DFT results

According to r2SCAN+rVV10//rev-vdW-DF2, CH3CH2I* → CH2CH2I* + H* on Mo(110) already carrying 10.7 × 10¹⁴ F adatoms/cm² (cell cross-section 1.12 nm^2) (remark: the same calculation in rev-vdW-DF2 missed its lab check on clean surfaces' barriers; the layer rearranges into a higher form than its reference, and a lower one may exist; an adsorbed state may be short-lived; the layer has a lower arrangement that the search missed; the barrier may be too high, as the path starts above the reactants' lowest state) has a reverse activation barrier from the separately adsorbed products of 1.06 eV.
At the RPBE//rev-vdW-DF2 level, Si2H6* → SiH3SiH2* + H* on Si-terminated Mo3Si(110) with 8.9 Si/nm² preadsorbed (cell cross-section 1.35 nm^2) shows a reverse activation barrier from the separately adsorbed products of 1.46 eV and an energy of the transition state relative to the gas-phase reactant of 0.72 eV.
According to RPBE//rev-vdW-DF2, the reaction SiH4* → SiH3* + H* on Si-terminated CoSi2(111) precovered with 2.7 (Cp) per nm² (cell cross-section 1.49 nm^2) (remark: the barrier may be too high, as the path starts above the reactants' lowest state; the layer rearranges into a higher form than its reference, and a lower one may exist; the search may have missed a lower arrangement of the layer; the saddle is mainly another motion than the bond's breaking) has a reverse activation barrier from the separately adsorbed products of 1.09 eV and an energy of the transition state relative to the gas-phase reactant of 0.76 eV.
According to RPBE//rev-vdW-DF2, the reaction AlH(CH3)2* → AlH(CH3)* + CH3* on Al-terminated Al3Ti(110) precovered with 15.0 F per nm² (1.4 nm² cell) (remark: the surface itself rearranges; the layer rearranges into a lower form than its reference; the layer has a lower arrangement that the search missed; the barrier may be too high, as the path starts above the reactants' lowest state; the saddle has no imaginary mode on a rigid slab; the layer rearranges into a higher form than its reference, and a lower one may exist; may include a further rebuilding of the surface; the saddle is mainly another motion than the bond's breaking) has a reverse activation barrier from the separately adsorbed products of 3.21 eV.
At the RPBE//rev-vdW-DF2 level, the dissociation of SiHCl3* into SiHCl2* and Cl* on the Si-terminated (112) surface of tetragonal WSi2 precovered with 14.5 Si/nm² (cell cross-section 1.24 nm^2) (remark: the surface itself rearranges; an adsorbed state may be short-lived; the search may have missed a lower arrangement of the layer; the saddle is mainly another motion than the bond's breaking) shows a reverse activation barrier from the separately adsorbed products of 1.84 eV.
According to r2SCAN+rVV10//rev-vdW-DF2, the surface reaction Si3H8* → SiH3SiHSiH3* + H* over CoSi(100) (Co/Si termination) at an iPr-amd coverage of 1.3 per nm² (1.56 nm² cell, iPr-amd: N,N'-diisopropylacetamidinate) (remark: the same calculation in rev-vdW-DF2 missed its lab check on clean surfaces' barriers; the slab's lower magnetic state isn't used) has a reverse activation barrier from the separately adsorbed products of 0.07 eV and an energy of the transition state relative to the gas-phase reactant of -3.47 eV.
According to r2SCAN+rVV10//rev-vdW-DF2, Si2H6* → SiH3SiH2* + H* on Si-terminated PtSi(011) (b < a < c) with 5.1 F nm⁻² preadsorbed (cell cross-section 1.58 nm^2) (remark: the same calculation in rev-vdW-DF2 missed its lab check on clean surfaces' barriers) has a reverse activation barrier from the separately adsorbed products of 0.38 eV.
At the RPBE//rev-vdW-DF2 level, the reaction NiCl* → Ni* + Cl* on Ni-terminated δ-Ni2Si(100) (axes b < a < c) precovered with 15.3 Si per nm² (1.05 nm² cell) (remark: the barrier may be far too high, as the path may not begin at the reactant's lowest pose) shows a reverse activation barrier from the separately adsorbed products of 0.86 eV and an energy of the transition state less that on the clean surface, both relative to the gas of 0.24 eV.
At the optB88-vdW//rev-vdW-DF2 level, the reaction Ir(CH2CHCH2)* → Ir(CH2CHCH)* + H* on Si-terminated IrSi(011) (axes b < a < c) precovered with 15.3 Si per nm² (cell cross-section 1.57 nm^2) (remark: the same calculation in rev-vdW-DF2 missed its lab check on clean surfaces' barriers; the surface itself rearranges; the layer is metastable) shows a reverse activation barrier from the separately adsorbed products of 2.28 eV.
According to optB88-vdW//rev-vdW-DF2, SiH3Cl(a) → SiH2Cl(a) + H(a) on Si-terminated t-MoSi2(112) predosed to a coverage of 6.5 Br atoms/nm² (cell cross-section 1.24 nm^2) (remark: the same calculation in rev-vdW-DF2 missed its lab check on clean surfaces' barriers; the surface itself rearranges; the layer rearranges into a higher form than its reference, and a lower one may exist; the layer has a lower arrangement that the search missed; the barrier may be too high, as the path starts above the reactants' lowest state) has a reverse activation barrier from the separately adsorbed products of 0.92 eV.
At the optB88-vdW//rev-vdW-DF2 level, the dissociation of adsorbed HCHO into adsorbed CH2 and O on PF3-precovered Ir(111) (2.9 PF3 per nm²) (cell cross-section 1.03 nm^2) (remark: the same calculation in rev-vdW-DF2 missed its lab check on clean surfaces' barriers; an adsorbed state may be short-lived) shows a reverse activation barrier from the separately adsorbed products of 1.09 eV.
At the r2SCAN+rVV10//rev-vdW-DF2 level, the reaction SiH3CH3* → SiH2CH3* + H* on Si-terminated TaSi2(10-12) precovered with 7.9 CH3 per nm² (cell cross-section 1.53 nm^2) (remark: the same calculation in rev-vdW-DF2 missed its lab check on clean surfaces' barriers; the surface itself rearranges; the layer rearranges into a higher form than its reference, and a lower one may exist; an adsorbed state may be short-lived; the layer has a lower arrangement that the search missed; counts from the reactant's rearranged layer; the top may be too high, as its layer is in a higher form than the reactant's; only an estimate, as no saddle converged) shows a reverse activation barrier from the separately adsorbed products of 0.77 eV.
At the RPBE//rev-vdW-DF2 level, the reaction Si2H6* → SiH3SiH2* + H* on Si-terminated NbSi2(10-12) precovered with 3.9 N(CH3)2 per nm² (1.53 nm² cell) (remark: the surface itself rearranges; the layer rearranges into a higher form than its reference, and a lower one may exist; an adsorbed state may be short-lived) shows a reverse activation barrier from the separately adsorbed products of 0.85 eV.
According to RPBE//rev-vdW-DF2, the dissociation of adsorbed CH3CH2I into adsorbed CH3CHI and H on CO-precovered Rh(111) (9.9 CO per nm²) (cell cross-section 1.01 nm^2) (remark: the layer rearranges into a higher form than its reference, and a lower one may exist; an adsorbed state may be short-lived) has a reverse activation barrier from the separately adsorbed products of 0.32 eV.